Computed values

Calculations on V_Br (q = 0) in a sheet of BiSeBr (36-atom cell) with r²SCAN (remark: doubtful: differences from other cells or methods may come from unequal k-meshes, smearings or other settings) yield a largest spin moment on one atom of 0.102 μB.